Sc8IrGa3 (space group P63mc) by DFT (r2SCAN) => electrons per atom (filled shells, Sc 3d) 1.8, band centre from the Fermi level (filled shells, Sc 3d) -1.53 eV, electrons per atom (filled shells, Ir 5d) 8.0, band centre from the Fermi level (filled shells, Ir 5d) -2.99 eV, electrons per atom (filled shells, Ga 4s) 1.3, band centre from the Fermi level (filled shells, Ga 4s) -6.46 eV